gaseous Mo(NtBu)H2, name: (tert-butylimido)dihydridomolybdenum; ωB97M-V//ωB97X-D3(BJ); spin multiplicity of the ground state: 3
interstitial O in amorphous In-Ga-Zn oxide (In:Ga:Zn = 1:4:1), at a site where it rests at charge 0 as a peroxide ion, with O bonded to Ga at 1.89 Å, In at 2.11 Å, and O bonded to Ga at 1.94 Å, Zn at 2.10 Å, Fermi level at the conduction band minimum, against ½O2; DFT-HSE06 (remark: a learned potential made the glass; not checked against measurements, and a related check on crystals missed; one site in one model); E_f (q = 0): 1.09 eV; E_f (q = -2): -1.54 eV
bixbyite In2O3 in Ia-3, Bi on In's site, in its lowest form at each charge; DD-r2SCAN (remark: not checked against measurements); relaxation volume of the defect with charge +2, electron chemical potential at the VBM: 3.9 Å^3; relaxation volume for q = +2, EF at the CBM: 15.3 Å^3; ∂E^f/∂ε_biax, (001) plane, tensile ε > 0, q = +2, EF = VBM: -44 meV/%; minimum ∂E_form/∂ε over orientations, uniaxial tension along [110] with lateral relaxation, charge state +2, Fermi level at Ev: -30 meV/%; strain coefficient of the formation energy (tension positive) for uniaxial loading along [110] with free lateral relaxation, most positive over orientations, charge +2, Fermi level at EV: 0 meV/%
gas-phase ion-pair formation e⁻ + Te(SiMe3)2 → Te(SiMe3)⁻ + SiMe3⁺ + e⁻; r2SCAN-D4//ωB97X-D3(BJ) (remark: not checked against measurements); 0 K thermochemical limit for the reaction: 6.94 eV
gaseous Mo(CO)2⁺, sextet, cation of: dicarbonylmolybdenum; ωB97X-D3(BJ); net Hirshfeld charge on the Mo atom: 0.59 e; net Hirshfeld charge of each carbonyl (CO) ligand: 0.20 e; Hirshfeld spin population ρ_spin(Mo): 4.60; Hirshfeld spin population per carbonyl ligand: 0.20
amorphous SiO2 with 4.1 OH per 100 Å² of surface, MoCl5 adsorbed on a full inhibitor layer of (tert-butyl)(dimethylamino)dimethylsilane (bound by SiMe2(tBu)(NMe2) + H* → SiC6H15* + C2H7N; 2.1 per nm²), 1.45 nm² cell; transition-state theory on optB88-vdW//r2SCAN+rVV10 (remark: not checked against measurements; one patch of a glass that a learned potential made; the slab has a lower form; with estimated vibrations); activation energy of non-dissociative desorption at 400 °C (Arrhenius): 0.81 eV; log10 of the first-order rate constant for molecular desorption in s⁻¹ at 250 °C: 8.7; log10 of the first-order rate constant for molecular desorption in s⁻¹ at 400 °C: 10.5; log10 of the first-order rate constant for molecular desorption in s⁻¹ at 550 °C: 11.6
gas-phase dissociative ionization e⁻ + ZnEt2(NMe3) → ZnEt(NMe3)⁺ + C2H5 + 2 e⁻; ωB97M-V//ωB97X-D3(BJ) (remark: not checked against measurements); 0 K thermochemical limit for the reaction: 7.55 eV
hydrolytic Si–O bond cleavage in the tin silicate cluster Si(OH)3-OSn(OH)3 with aqueous H3O⁺ as the acid, 3 further explicit waters, etchant at 1 mol/L, associative path; r2SCAN-D4/SMD//B3LYP-D4 (remark: this method missed its lab check; the metal has fewer neighbors than in many solids, so may react far more easily than its film; the metal may hold too few waters; forms with a further bridge, which can be much lower, were left out); Gibbs free energy barrier at 25 °C (largest rise from the reactants or any preceding minimum): 59.7 kJ mol⁻¹; per-bond log10 TST rate (rate in s⁻¹) for 1 M etchant at T = 25 °C: 2.3
cubic Cu (copper) in Fm-3m, no. 225, substitutional Mo-F pair (both on Cu sites), 108-site supercell, 4.14 Å apart, on lattice sites 3.57 Å apart, sharing no host neighbours; DFT-r2SCAN; relaxation volume difference ΔΩ_rel (pair minus sum of isolated defects): 0.4 Å^3; largest shift in position of any host atom: 0.07 Å; QTAIM atomic charge q(Mo): 0.53 e; minimum Mo-Cu distance: 2.56 Å; offset Δr(Mo) from the lattice site: 0.00 Å; QTAIM atomic charge q(F): -0.75 e
single silicon solute atom on a substitutional site 4.7 Å below the (111) surface of aluminum; r2SCAN+rVV10 on rescaled rev-vdW-DF2 geometries (remark: the same calculation in rev-vdW-DF2 missed its lab check on pure metals); formation energy of substitutional Si on the Al site (referenced to the elemental solids): 0.55 eV
4-layer stack of InSe in AbbA BccB CaaC AbbA stacking, sites lettered from the bottom, anions in capitals, doped by two symmetric gates, carriers at 300 K, atoms held fixed, steps are vacuum above minus below, each extrapolated to the plane midway between the outermost atoms; DFT (LDA) (remark: the same calculation in r2SCAN+rVV10 missed its lab check); potential jump when doped with 3×10¹³ h⁺/cm²: -29.1 mV; potential jump when doped with 1×10¹³ h⁺/cm²: -33.1 mV; potential jump when doped with 0.3×10¹³ h⁺/cm²: -35.1 mV; electrostatic potential step without doping: -36.0 mV; potential step at an electron density of 0.3×10¹³ cm⁻²: -39.3 mV; potential step at an electron density of 1×10¹³ cm⁻²: -43.8 mV
gas-phase reaction Hf(CH3O)3Cp + Si(OH)(CH3)(OSiH3)2 → Hf(OSi(CH3)(OSiH3)2)(CH3O)2Cp + CH3OH, second reactant: a molecular model of a silanol beside a methyl; surface modeled: a low-k organosilicate; PBE0-D3(BJ)//ωB97X-D3(BJ) (remark: not checked against measurements; the saddle lies below the separated products); enthalpy barrier at 298 K with respect to the free reactants on the singlet potential energy surface: -48.8 kJ mol⁻¹